Simulation summary

Calculations on In_Si in Hf₃Si₂ (space group P4/mbm) (1 in 12) with LDA (remark: doubtful: it includes the strain energy of another functional's geometry) yield a substitutional energy of 2.13 eV. With r²SCAN, we obtain for Fe_Rh in skutterudite RhAs₃ (1 in 8) a substitutional energy of 1.63 eV. With PBEsol, we obtain for Al substituting for Zn in Mg3AuZn2 (space group P4/mmm) (1 in 8) a substitutional energy of 0.21 eV. With r²SCAN, we obtain for Hg_Al in AlSb (space group Pa3̄) (1 in 16) a substitutional energy of 0.75 eV. Calculations on Sc substituting for Ti (site 1 of 2) in Ti4MoC5 (space group R-3m) (1 in 16) with r²SCAN yield a substitutional energy of 1.04 eV. Calculations on In_Zr (15-fold site) in Mn5Si3-type Zr₅Si₃ (1 in 20) with PBEsol yield a substitutional energy of 1.82 eV. With HSE06, we obtain for vanadium on the silicon site in Zn₂SiO₄ phase II (1 in 4) a substitutional energy of 1.40 eV. Calculations on Br_O (site 3 of 4) in Al₂CaO₄ (space group P2₁/m) (1 in 16) with SevenNet-0 (machine-learned potential) yield a substitutional energy of 6.07 eV. Calculations on Li_Na in Be₄NaAs₃ (space group P4/mmm) (1 in 8) with SevenNet-l3i5 (machine-learned potential) yield a substitutional energy of 0.32 eV. With HSE06, we obtain for F_C (next to 6 W) in W₃Ti₂C₂N₃ (space group P3m1) (1 in 8) (remark: doubtful: it includes the strain energy of another functional's geometry) a substitutional energy of 3.51 eV. Calculations on Pb substituting for Al (site 3 of 5) in Ba2Al7Ge (space group P-4m2) (1 in 28) with r2SCAN+rVV10+SOC yield a substitutional energy of 0.10 eV. With PBEsol, we obtain for Zn_Ge in D03 Fe₃Ge (1 in 8) a substitutional energy of 0.88 eV. With PBEsol, we obtain for Bi_S in Pb₇S₂Se₅ (space group C2/m) (1 in 6) a substitutional energy of 2.21 eV. Calculations on Sb substituting for Ge in stannite Cu2ZnGeSe4 (space group I-42m) (1 in 4) with PBEsol yield a substitutional energy of 0.94 eV. Calculations on In_Sn (next to 3 Si and 1 Sn) in ordered Sn₀.₁₈₇₅Ge₀.₀₆₂₅Si₀.₇₅ (space group Cm) (1 in 9) with MACE-MPA-0 (machine-learned potential) yield a substitutional energy of 0.39 eV. With vdW-DF-C09, we obtain for Ta_Os in OsNbLi₂O₆ (space group R3̄) (1 in 4) (remark: not the ground state; doubtful: it includes the strain energy of another functional's geometry) a substitutional energy of -7.04 eV. Calculations on Cu substituting for Zn (site 2 of 2) in Zn3Ta2O8 (space group C2/c) (1 in 6) with SevenNet-l3i5 (machine-learned potential) yield a substitutional energy of 2.31 eV. Calculations on Zn_Cu (5-fold site) in SnCu₂LaSb (space group Cmme) (1 in 12) with r²SCAN yield a substitutional energy of 0.50 eV. With r²SCAN, we obtain for Ti_Cr in Cr₂YO₆ (space group P3̄1m) (1 in 6) (remark: doubtful) a substitutional energy of -3.31 eV. With PET-OMAD-S (machine-learned potential), we obtain for Bi substituting for Ge in Sc4Ru7Ge6 (space group Im-3m) (1 in 12) a substitutional energy of 1.21 eV. With HSE06, we obtain for F_O (3-fold site) in BiRh₂MgO₆ (space group R3) (1 in 24) (remark: doubtful: the cells may differ in a second way, such as a distortion that only some of them made, so their differences needn't come from the stated change) a substitutional energy of -1.44 eV. With rMS-RPBEl, we obtain for C_O (site 1 of 4) in grossite Al₄CaO₇ (1 in 28) (remark: doubtful: it includes the strain energy of another functional's geometry) a substitutional energy of 8.18 eV. With rev-vdW-DF2, we obtain for Bi substituting for Zn in Ti2ZnN (space group P63/mmc) (1 in 8) (remark: doubtful: it includes the strain energy of another functional's geometry) a substitutional energy of -0.43 eV. Calculations on Pt substituting for Au (10-fold site) in Au2Cu2Sn (space group I4mm) (1 in 10) with N12 (remark: doubtful: it includes the strain energy of another functional's geometry) yield a substitutional energy of -0.37 eV.